compound & space group & case & method & remark & result \\
\hline
CH₃C(CH₃)NCCH₃ adspecies on the Al termination of CuAl₂(001) (theta phase) & - & - & RPBE//rev-vdW-DF2 & the same calculation in rev-vdW-DF2 missed its lab check & reaction energy to form it from the gases CH₄, NH₃ and H₂ 5.44 eV \\
gaseous ZrCl3(OSiMe3)⁻ & - & doublet, anion of: trichloro(trimethylsiloxo)zirconium & ωB97X-D3(BJ) & - & minimum Zr–Cl distance between central atom and ligand 2.439 angstrom; longest Zr–Cl distance from the central atom to a ligand 2.453 angstrom; Zr–O distance 1.978 angstrom; minimum bond angle θ(Cl–Zr–Cl) 98 degrees; largest ∠Cl–Zr–Cl 135 degrees; smallest Cl–Zr–O valence angle 95 degrees \\
monoclinic hafnia & - & defect pair of nitrogen at an interstitial site and nitrogen at an interstitial site, q = +2, 3-fold coordinated O site, host O–Hf bond lengths 2.04–2.14 Å & r2SCAN & such values missed their lab check & initial-state O 1s core-level shift ΔEB with respect to the perfect crystal for the atom at 4.6 Å from the defect centre 0.69 eV \\
isolated slab with 6 metal-atom layers built from bulk non-polar Pbcn ZrO₂ in the (001) orientation & - & reference cell for hkl: 5.0 × 5.6 × 5.2 Å, adsorbate loading per face: 2 H₂O per 28 Å² & r²SCAN+rVV10 & not checked against measurements; the Pbcn crystal isn't quite a minimum; it may have no barrier to the lower form; only metastable & ΔE vs. bulk m-phase (P21/c) and free H₂O at 0 K 80.4 meV per cation; energy relative to the most stable structure found for this film 61 meV per cation \\
reaction Co(tmeda)Cl* → CoCl* + tmeda* on Co/Si-terminated CoSi(100) & - & tmeda: tetramethylethylenediamine & rev-vdW-DF2 & this method puts whole depositions too far uphill & ΔE of reaction with adsorbates at infinite separation 0.06 eV \\
non-crystalline In–Ga–Zn oxide with [In]:[Ga]:[Zn] = 1:4:1 & - & O atom (neighbours Ga at 1.87 Å (which has 4 O), Zn at 2.01 Å (4 O), Ga at 2.26 Å (5 O), In at 2.36 Å (5 O); H at 2.28 Å; 2.28 Å from the defect) at interstitial H (charge 0; as H on metal; nearest metals Zn at 1.7 Å, Zn at 1.8 Å, Ga at 2.9 Å, Ga at 3.0 Å and In at 3.1 Å) & HSE06 on r²SCAN geometries & a learned potential made the glass; the structure isn't a minimum in HSE06; this form is never the stable one in HSE06 & one-third of the trace of the ¹⁷O hyperfine tensor -46.0 MHz; ¹⁷O hyperfine principal value (smallest in magnitude) -19.0 MHz; ¹⁷O HFC tensor principal value of intermediate magnitude -19.0 MHz; principal ¹⁷O hyperfine coupling constant of largest magnitude -100 MHz \\
gas-phase fragmentation of the IrClBr₃⁻ anion to Cl⁻ and neutral IrBr₃ & - & - & ωB97M-V//ωB97X-D3(BJ) & not checked against measurements & energy of dissociation at 0 K 3.27 eV \\
adsorbate-free InP(110) & - & reaction Mg(C5H5)2(g) → MgC5H5* + C5H5* (dissociative adsorption; MgC5H5 goes to the P atom and C5H5 to the In atom) at two bonded surface atoms (bare In and bare P), cell cross-section 1.47 nm² parallel to the surface & ωB97M-V//r²SCAN+rVV10 & not checked against measurements & E_ads of the unreacted molecule (negative = bound) -1.29 eV; reaction energy ΔE, separated reactants → product -0.87 eV \\
alpha-Al2O3 & R-3c & F on O's site next to a vacancy of O, charge +1 & r2SCAN & such values missed their lab check & initial-state O 1s core-level shift ΔEB with respect to the perfect crystal for the atom at 3.9 Å from the defect centre 0.53 eV \\
aqueous cleavage of the Si-F bond of Si(OSiH3)3-F (a cluster model of fluorinated SiO2) by water (helped by NH4⁺) & - & explicit solvation by 3 further H2O, 1 mol dm⁻³ etchant, by an associative mechanism & ωB97M-V/SMD//B3LYP-D4 & this method missed its lab check; the change with temperature is unreliable & Gibbs free energy barrier at 80 °C (largest rise from the reactants or any preceding minimum) 93.4 kJ/mol; base-10 logarithm of the per-bond Eyring rate in s⁻¹ at 80 °C and an etchant concentration of 1 mol L⁻¹ -1.0 \\
gas-phase reaction SeCl2 + H2O → SeCl(OH) + HCl & - & - & PBE0-D3(BJ) & not checked against measurements; the barrier from the reactants' complex may be much higher & ΔH^‡ at 298 K for one step, referenced to isolated reactants 73.0 kJ/mol; entropy of the transition state relative to the separated reactants at 298 K and 1 bar, single step -148 J/(mol K) \\
amorphous InGaZnO₄ quenched at 270 K/ps & - & In atom (bonded to 6 O; 3.94 Å from the defect) at an O vacancy (charge +2; the missing O was bonded to 2 Ga and 1 Zn; nearest metals Ga at 2.1 Å, Ga at 2.7 Å, Zn at 2.7 Å, Ga at 3.4 Å and Zn at 3.9 Å) & LAK on r²SCAN geometries & such values missed their lab check, which had only other elements; a learned potential made the glass & ¹¹⁵In quadrupolar coupling constant C_Q 241 MHz \\
Si(100)-(2×1), with one H on each dimer atom & - & etch step Cl(g) → Cl (on its neighbour Si), with none of the surface's bonds parted (the first reaction of Cl• near the Si-Si back bond of (*Si)2SiCl2; once the site has reacted with 1 HCl), 1.18 nm² cell & r²SCAN+rVV10 & a structure isn't fully relaxed; its electronic state is in doubt; without the halogen atom's spin-orbit coupling & zero-point vibrational energy correction to the reaction energy, separated reactants to product 0.01 eV \\
La_Zr in a stack of (010)-oriented m-ZrO₂ between (001)-oriented TiN electrodes with an O excess of 5.5 nm⁻² & - & interface 1, 2.8 Å from the electrode's outermost plane, site with 7 O neighbours, 9.2×10¹³ per cm² & HSE06 & one site in one model & electrons donated by the defect to the electrode (Bader) -0.24; QTAIM atomic charge of La 2.20 e \\
reaction MoH(Cp)* → MoH* + (Cp)* on Mo(111) & - & - & rev-vdW-DF2 & this method missed its lab check & activation energy from the adsorbed reactant 0.99 eV \\
aqueous cleavage of the Si-F bond of Si(OSiH3)3-F (a cluster model of fluorinated SiO2) by OH⁻ & - & explicit solvation by 3 further H2O, 1 mol dm⁻³ etchant, by an associative mechanism & ωB97M-V/SMD//B3LYP-D4 & this method missed its lab check & Gibbs energy change ΔG for forming the prereaction complex from the separated reactants at 25 °C 32.7 kJ/mol; relative Gibbs energy of the intermediate adduct (25 °C, separated reactants taken as zero) -27.7 kJ/mol; G(TS2) − G(separated reactants) for the Si–F bond-breaking step at 25 °C -21.1 kJ/mol; ΔGPC relative to isolated reactants (T = 25 °C) -31.3 kJ/mol \\
an O vacancy near the interface of SiO2 on Si(001) (model 2) & - & 1.4 Å into the Si from interface 1, total charge 0, reaction: Si-Si + H2O → Si-OH + H-Si & r²SCAN + harmonic transition-state theory & one path at one site in one model; may include a change elsewhere in the stack; only H's modes are counted, with one too many at the saddle; no tunnelling; not checked against measurements & H/D KIE for the forward step at 125 °C 2.2; H/D KIE for the forward step at 400 °C 1.5; reverse-rate isotope ratio, H over D, at T = 125 °C 0.9; reverse-rate isotope ratio, H over D, at T = 400 °C 0.9 \\
clean 2×1 Si(001) with all top-layer sites occupied by germanium & - & reaction SiH3CH3(g) → SiH2CH3* + H* (dissociative adsorption) at the two atoms of one dimer (bare Ge and bare Ge), cell cross-section 2.36 nm² parallel to the surface & transition-state theory on r²SCAN+rVV10 & this method missed its lab check on barriers & log10 of the rate in s⁻¹ per unoccupied site for gas-phase reactant at 1 Torr crossing the barrier at 400 °C 1.1; log10 of the rate in s⁻¹ per unoccupied site for gas-phase reactant at 1 Torr crossing the barrier at 600 °C 1.4; log10 of the rate in s⁻¹ per unoccupied site for gas-phase reactant at 1 Torr crossing the barrier at 800 °C 1.6; log10 of the rate in s⁻¹ per unoccupied site for gas-phase reactant at 1 Torr crossing the barrier at 1000 °C 1.8; log10 of the surface reaction rate constant in s⁻¹, starting from the adsorbed state, at 400 °C 8.0; log10 of the surface reaction rate constant in s⁻¹, starting from the adsorbed state, at 600 °C 9.0 \\
3C-SiC & F-43m & Sb on C's site, with the pure elements as reservoirs & HSE06 & not checked against measurements & ΔHf (EF = E_VBM + Eg/2) 6.25 eV; thermodynamically stable charge state at EF = E_VBM + Eg/2 1 e; defect formation energy at the valence band maximum (q = +1) 5.14 eV \\
dissociative ionization of gaseous Re(NH₂) to Re + NH₂⁺ + 2 e⁻ by electron impact & - & - & PBE0-D3(BJ)//ωB97X-D3(BJ) & not checked against measurements & 0 K thermochemical threshold energy 13.84 eV \\
gas-phase DEA channel Sn(allyl) + e⁻ → allyl⁻ + Sn & - & - & r²SCAN-D4//ωB97X-D3(BJ) & not checked against measurements; an atom's spin-orbit lowering may be too small & 0 K thermochemical threshold energy 1.66 eV \\
H interstitial near the interface of SiO₂ and Si₀.₇₅Ge₀.₂₅(110) strained to Si & - & depth 8.5 Å in Si₀.₇₅Ge₀.₂₅ (interface 2), 2-fold Si coordination for q = +1, 1-fold for q = -1 & TASK & one site in one model; the same calculation in HSE06 missed its lab check & (+1/-1) charge transition level above the VBM of Si₀.₇₅Ge₀.₂₅ 0.33 eV \\
reaction C6H6* → CHCHCHCHCHCH* on Co(0001) & - & - & harmonic transition-state theory on r²SCAN+rVV10//rev-vdW-DF2 & the same calculation in rev-vdW-DF2 missed its lab check on barriers & log10 k_fwd (s⁻¹) at 200 °C 2.2; log10 k_fwd (s⁻¹) at 300 °C 4.0; log10 k_fwd (s⁻¹) at 400 °C 5.2; log10(k_−1/s⁻¹), reverse step, T = 300 °C 10.1; log10 of the reactive sticking probability at 300 °C 0.0 \\
trinickel boride & Pnma, No. 62 & structure optimized with r2SCAN, axes chosen so that b > a > c & r²SCAN + Boltzmann transport with a constant mean free path & this method missed its lab check; the bands' parts of the mean Hall coefficient nearly cancel, so unequal scattering could change even its sign & 1/(e·abs(mean RH)) at 295 K 9.80 ×10²² cm⁻³; Hall mobility per nm of mean free path at 295 K 0.605 cm²/Vs \\